Calculated properties

HSE06 (relaxed in HSE06) + transition-state theory with r2SCAN prefactors gives an O vacancy holding one H in amorphous Ga-Zn oxide (Ga:Zn = 5:1) (mean over sites) (remark: a learned potential made the glass; not checked against measurements) a common logarithm of the jump frequency in s⁻¹ for the lowest-barrier H migration step among metal cations, charge state +1, at 100 °C of -7.0, a common logarithm of the jump frequency in s⁻¹ for the lowest-barrier H migration step among metal cations, charge state +1, at 250 °C of -1.2 and a common logarithm of the jump frequency in s⁻¹ for the lowest-barrier H migration step among metal cations, charge state +1, at 400 °C of 2.0. scalar-relativistic r2SCAN gives an isolated neutral Na–Ca atom pair (lowest state identified, spin-unrestricted SCF) a N↑ − N↓ at 1 Å separation of 1, a N↑ − N↓ at 1.1 Å separation of 1, a N↑ − N↓ at 1.2 Å separation of 1, a N↑ − N↓ at 1.3 Å separation of 1, a N↑ − N↓ at 1.4 Å separation of 1 and a N↑ − N↓ at 1.5 Å separation of 1. PBE0-D3(BJ)//ωB97X-D3(BJ) gives InCl2⁺ formation from gas-phase InCl2Br (e⁻ + InCl2Br → InCl2⁺ + Br + 2e⁻) (remark: not checked against measurements) a thermochemical onset at 0 K of 11.28 eV. a collision-limit estimate on r2SCAN-D4//PBE0-D3(BJ) gives the gas-phase reaction SnMe3(iPr) → SnMe3 + iPr (remark: not checked against measurements) a maximum possible log10 k∞ at 200 °C, k∞ in s⁻¹ of -5.4, a maximum possible log10 k∞ at 300 °C, k∞ in s⁻¹ of -1.0 and a maximum possible log10 k∞ at 400 °C, k∞ in s⁻¹ of 2.0. B3LYP-D4/C-PCM with no outer waters gives aqueous [Mn(NO3)(H2O)5]⁺ (octahedral, sextet, ligand bound by 1 O; ligand, in any protonation state: nitrate) a bond distance d(O–H) for the H with the most positive atomic charge of 0.971 Å, a ZPE correction of 356.8 kJ/mol and a coordination number of Mn of 6. r2SCAN+rVV10 predicts that initially bare Ru(0001), after adsorbing 11.9 O per nm² (0.76 nm² cell) (remark: this method missed its lab check on level shifts) has a work function Φ of 6.37 eV and a Δφ vs. the unmodified surface of 1.29 eV. DLPNO-CCSD(T)/CBS//B3LYP-D4 plus ωB97M-V/SMD solvation gives the rupture of the Si–N linkage of Si(NH2)2(OH)–NHSiH3 (a molecular model of silicon nitride) on reaction with the F⁻ ion in water (3 extra explicit H2O, [etchant] = 1 M, associative pathway) (remark: this method missed its lab check) a Gibbs free energy of the reactant complex relative to the separated reactants at 25 °C of 32.5 kJ/mol, a Gibbs free energy change at 25 °C from the separated reactants to transition state 1 (Si-F bond-forming step) of 56.2 kJ/mol, a G_rel of the 1st intermediate (adduct, T = 25 °C, referenced to separated reactants) of 37.7 kJ/mol, a Gibbs free energy change from the isolated reactants to the second transition state (hydrogen transfer) at 25 °C of 75.2 kJ/mol, a ΔG(separated reactants → adduct Int2) at 25 °C of 67.3 kJ/mol and a G(TS3, Si-N breaking + H transfer) − G(separated reactants) at 25 °C of 73.2 kJ/mol. a collision-limit estimate on r2SCAN-D4//PBE0-D3(BJ) gives the gas-phase reaction TaCl(OiPr)4 → Ta(OiPr)4 + Cl (remark: not checked against measurements) a maximum possible log10 k∞ at 200 °C, k∞ in s⁻¹ of -33.9, a maximum possible log10 k∞ at 300 °C, k∞ in s⁻¹ of -25.0 and a maximum possible log10 k∞ at 400 °C, k∞ in s⁻¹ of -18.8. rev-vdW-DF2 predicts that the reaction Si2H6* + Cl* → SiH3SiH2* + HCl* on Si-terminated TiSi(210) (axes b < c < a) (remark: the barrier may be too low, as DFT didn't follow the whole path; the barrier may be far too high, as the path may not begin at the reactant's lowest pose) has a dTS(Si-H), breaking bond of 2.20 Å, a TS H···Cl distance (bond formation) of 1.36 Å, a magnitude of the TS imaginary frequency with the slab atoms held fixed of 38 cm-1, a transition-state net Bader charge of the adsorbate of -0.71 e and a ZPE(TS) − ZPE(reactant state) of -0.08 eV. RPBE//rev-vdW-DF2 predicts that the reaction 5 Al(CH3)3(g) + TiF4(g) → TiAl(s) + 4 Al(CH3)2F(g) + 7 CH3(g) (remark: this method missed its lab check, putting depositions too far uphill) has a ZPE-uncorrected reaction energy (electronic energies only) of 11.12 eV, a ΔG_rxn (200 °C, each gas at 1 bar) of 7.27 eV, a ΔG_rxn (300 °C, each gas at 1 bar) of 6.58 eV and a ΔG_rxn (400 °C, each gas at 1 bar) of 5.90 eV. LDA on r2SCAN+rVV10 geometries gives a vacuum-separated Hf0.5Zr0.5O2 (100) slab containing 2 cation planes and constructed from the nonpolar orthorhombic structure (space group Pbcn) (indices in the a, b, c = 4.9, 5.7, 5.2 Å setting, Hf/Zr alternating plane by plane, adsorbate-free) (remark: not checked against measurements; the film left that phase as it relaxed, and what it became depends on the search) a surface excess energy per unit area relative to the parent crystal, averaged over both sides of 1.431 J/m^2, an excess energy over the monoclinic bulk crystal (space group P21/c) of 1519.0 meV per cation and an absolute electrostatic potential energy difference between the vacuum regions on either side of the slab of 0.00 eV. DFT-PBEsol gives wurtzite GaN with Mg on 8.33% of the cation sites and Hf on 8.33% of the cation sites ((0001) film at -2% biaxial strain, one quasi-random Ga40Mg4Hf4N48 cell, single domain) (remark: not checked against measurements) a second-order elastic constant C11 of 331 GPa, a second-order elastic constant C12 of 153 GPa, a second-order elastic constant C13 of 111 GPa, a second-order elastic constant C33 of 344 GPa and a second-order elastic constant C44 of 74 GPa.